SiHCl3 on clean CoSi2(111) with a Si-Co-Si trilayer termination, 0.91 intact molecules per nm²
functional: r2SCAN+rVV10 in VASP
remark: not checked against measurements; at best metastable, as a reacted form is lower in r2SCAN+rVV10
E_slab+ads − E_slab − E_ads,free: -0.41 eV

amorphous InGaZnO4, O atom (bonded to 2 In and 1 Ga; 3.28 Å from the defect) at interstitial H (charge +1; as a hydroxyl; nearest metals Ga at 2.5 Å, Zn at 2.5 Å, Zn at 2.5 Å, Zn at 2.6 Å and Ga at 3.0 Å)
functional: HSE06 on r2SCAN geometries
remark: such values missed their lab check; a learned potential made the glass
oxygen-17 quadrupolar coupling C_Q: 5.28 MHz

electron-induced dipolar dissociation (DD) of an isolated Si(NCO) molecule into Si⁺ and [NCO]⁻
functional: CCSD(T)//ωB97X-D3(BJ)
remark: not checked against measurements
minimum energy thermochemically required for the reaction at 0 K: 9.16 eV

gas-phase ion-pair formation e⁻ + i-C4H10 → iPr⁺ + CH3⁻ + e⁻, parent molecule: isobutane
functional: PBE0-D3(BJ)//ωB97X-D3(BJ)
remark: not checked against measurements
minimum energy thermochemically required for the reaction at 0 K: 10.99 eV

amorphous Si3N4 surface with 4.3 NH2 nm⁻² and 4.3 NH nm⁻², reaction [CH3O3S]* + HfCp(NMe2)3 → NMe2* + [CH3O3S]Hf(C5H5)(NMe2)2 (HfCp(NMe2)3 = (cyclopentadienyl)tris(dimethylamido)hafnium) at a full inhibitor layer of methanesulfonic acid (bound by MeSO3H + NH2* → CH3SO3* + NH3; 3.4 per nm²), less one molecule per cell,, 1.16 nm² periodic slab model
functional: optB88-vdW//r2SCAN+rVV10
remark: not checked against measurements; a higher saddle may lie on the way; an unconfirmed saddle; its edge-sharing tetrahedra may be unusually reactive; one patch of a glass that a learned potential made; the slab has a lower form
transition-state energy relative to the separated reactants: 2.07 eV
activation energy from the adsorbed state: 3.31 eV

dissociative ionization of gas-phase CH2FCl by electron impact to give CH2Cl⁺ + F + 2e⁻
functional: r2SCAN-D4//ωB97X-D3(BJ)
minimum energy thermochemically required for the reaction at 0 K: 13.46 eV

a free-standing (001) film of 8 cation layers cut from non-polar orthorhombic (Pbcn) HfO2, indexed on a 4.9 × 5.7 × 5.2 Å cell, bare
functional: HSE06 on r2SCAN+rVV10 geometries
remark: not checked against measurements; the k-mesh can miss a band edge
ionization energy averaged over both surfaces: 7.56 eV
average electron affinity (EA) of the top and bottom surfaces: 2.42 eV
calculated E_gap (counting any surface states): 5.1 eV

amorphous In-Zn-O with In:Zn = 1:5, In atom (bonded to 5 O; 3.21 Å from the defect) at interstitial H (charge -1; as a hydroxyl; nearest metals Zn at 2.3 Å, Zn at 2.3 Å, Zn at 2.6 Å, Zn at 2.7 Å and Zn at 2.9 Å)
functional: HSE06 on r2SCAN geometries
remark: such values missed their lab check, which had only other elements; a learned potential made the glass; it may ionize in a larger cell; metals trap two of the electrons, and in HSE06 such forms are almost never as stable as charge +1; the sign means little, as η is near 1
quadrupole coupling constant C_Q of ¹¹⁵In: -133 MHz

(101)-oriented alpha-cristobalite SiO2 with 4.9 Q3 Si-OH surface sites per nm², band of the C-C stretch of CH2 bonded to C and Si (mixed with the rock of CH3 bonded to C; C-C stretch of CH3 bonded to C; the lower in wavenumber of 2 such; one mode per cell) at the reacting site after the step O-H* + Si(nPr)(OMe)3 → O-Si(nPr)(OMe)2* + MeOH, slab model with a cell area of 1.6 nm²
functional: rev-vdW-DF2
remark: the product may have lower forms
bond length averaged over the stretching bonds: 1.542 Å

hydroxyl-covered monoclinic ZrO2(-111) with a bridging OH density of 4.5 × 10¹⁴ cm⁻², N atom (in C12H33HfN4; bonded to H, 2 C and Hf; donating an H bond to O) of reacted Hf(NEtMe)4 (turned into C12H33HfN4 (with H from the slab, on O and Zr)), surface coverage 0.75 nm⁻²
functional: HSE06 ΔSCF on r2SCAN+rVV10 geometries
remark: its lab check passed, but had no case like this; other products may be lower
N 1s XPS peak position on a binding-energy scale zeroed at the adsorbate-free surface's vacuum level and calibrated with one measured line: 403.93 eV

dissociative ionization of gas-phase CF3CHFCHF2 by electron impact to give CF3CHFCHF⁺ + F + 2e⁻, parent molecule: 1,1,1,2,3,3-hexafluoropropane
functional: r2SCAN-D4//ωB97X-D3(BJ)
minimum energy thermochemically required for the reaction at 0 K: 13.83 eV

third transition state for Si–N bond breaking in silicon nitride wet etching by aqueous HF2⁻ (cluster model Si(NH2)(OH)2-N(SiH3)2), 3 further explicit waters, etchant at 1 mol/L, associative path; at this point: H transfer
functional: B3LYP-D4/C-PCM
Si–N distance to the leaving group: 1.999 Å
magnitude of the imaginary frequency ν‡: 782 cm^-1